Simulation summary

HSE06 hybrid DFT run on Pd3Cu (P4/mmm, tetragonal) finished: average volume per atom = 14 Å^3/atom
HSE06 hybrid DFT run on RbKCu2Se2 (P-3m1, trigonal) finished: calculated smallest valence-to-conduction band gap at the same k-point = 1.331 eV
HSE06+D3(BJ) run on As2S3 (arsenic trisulfide) (Pmn21, orthorhombic) (remark: without LO-TO splitting) finished: ω_max(Γ) = 407 1/cm
r2SCAN meta-GGA run on InGaAl2P4 (P-42m), +2.4% uniaxial strain along [001] finished: average volume per atom = 22 Å^3/atom
r2SCAN meta-GGA run on ReNi8 (I4/mmm, tetragonal) finished: lowest Γ-point phonon frequency excluding acoustic modes (imaginary reported as negative) = 151.6 1/cm
EAM (force field) run on Ti4MoWAl6 (C2/m, monoclinic) (remark: without LO-TO splitting) finished: ω_max(Γ) = 291 1/cm
DFT-LDA run on LiMgHgSb (F-43m, cubic) finished: average volume per atom = 20 Å^3/atom
DFT (PBEsol) run on Hf2N2Se (P63/mmc, hexagonal) finished: average volume per atom = 15 Å^3/atom
r2SCAN meta-GGA run on cubic Laves phase NbCr2 (remark: without LO-TO splitting) finished: ω_max(Γ) = 408 1/cm
DFT (PBEsol) run on PbGe5C2 (Pmm2, orthorhombic) finished: D(E) averaged from about 0.4 eV below to about 0.4 eV above E_F = 0.094 states/eV per atom, Hill-averaged shear modulus G_H = 57.71 GPa, VRH-averaged elastic modulus E = 141.3 GPa, Γ-point frequency of the computational cell's topmost phonon branch = 665.3 1/cm, ν_H = 0.224, aggregate compressional wave velocity V_P = 4.947 km s⁻¹
DFT (PBEsol) run on MoNi5 (P-1, triclinic) finished: average volume per atom = 11 Å^3/atom
optB88-vdW run on ZrMo2Se8 (P-3m1, trigonal) finished: average volume per atom = 29 Å^3/atom
r2SCAN meta-GGA run on Cu2HgZrSe2Te2 (Fmm2, orthorhombic), +2% biaxial strain in the (100) plane finished: strain energy per atom = 5.470 meV/atom, mean biaxial stress (tension positive) = 1.605 GPa
OFR2 run on ZrTi2O (Cmmm) finished: ΔH_f = -1.5 eV atom⁻¹
HISS run on BaSi2 (P4332) finished: calculated band-gap energy = 0.5 eV; vs observed: BaSi2 (Pnma): band gap = 1.3 eV
vdW-DF-C09 run on Ca4Zn3CdSi4 (Imm2, orthorhombic) (remark: doubtful: it includes the strain energy of another functional's geometry) finished: ΔH_f = -0.5 eV atom⁻¹
HSE06 hybrid DFT run on SnZn3TeSe3 (Pm, monoclinic) finished: ΔH_f = -0.6 eV atom⁻¹
LAK run on BaPdTe (F-43m, cubic) finished: average volume per atom = 33 Å^3/atom
PET-OMAD-S+D3(BJ) (machine-learned potential) run on Ba3CaS4 (P4/mmm, tetragonal) finished: elastic tensor component C44 = 16.83 GPa, ν_H = 0.274, aggregate compressional wave velocity V_P = 4.578 km s⁻¹, v_t (polycrystal) = 2.555 km s⁻¹, Θ_D (elastic) = 276.4 K
r2SCAN meta-GGA run on Sr2AuIn3 (Cm, monoclinic) finished: D(E) averaged from about 0.2 eV below to about 0.2 eV above E_F = 0.454 states/eV per atom, direction-averaged Drude plasma frequency = 3.409 eV, direction-averaged resistivity scaling figure of merit (ρ_0λ) = 24.80 10⁻¹⁶ Ω m²
PET-OMAD-S+D3(BJ) (machine-learned potential) run on Hf2SnS4Se2 (Cm, monoclinic) finished: average volume per atom = 22 Å^3/atom
r2SCAN meta-GGA run on In2Pd3Zn (P4/mmm, tetragonal) finished: c-axis resistivity scaling figure of merit (ρ_0λ) = 12.23 10⁻¹⁶ Ω m²
MACE-MPA-0 (machine-learned potential) run on D022 niobium trialuminide, -2.4% biaxial strain in the (110) plane, other dimensions held finished: strain energy per atom = 25.91 meV/atom, mean biaxial stress (tension positive) = -11.91 GPa
rMS-RPBEl run on Au2Al2SeTe3 (P3m1, trigonal) finished: D(E) averaged from about 0.2 eV below to about 0.2 eV above E_F = 0.768 states/eV per atom